Calculated properties

benzotriazole adsorbed on bare Rh(111), coverage 1.01 per nm², intact
functional: r²SCAN+rVV10
total Bader charge summed over the adsorbate atoms, net of nuclear charge: -0.61 e
adsorption-induced work function change: -1.19 eV

H-terminated Si(100)-(2×1) (one H per dimer atom), ordered monolayer of the alkene C12H7F17 (Si-H* + R-CH=CH2 → Si-CH2CH2R*, R = 1H,1H,2H,2H-perfluorodecyl)
functional: rev-vdW-DF2
remark: this kind of calculation missed its lab check
energetically most favourable coverage on a per-molecule basis, of 2.26 and 3.38: 3.38 molecules/nm²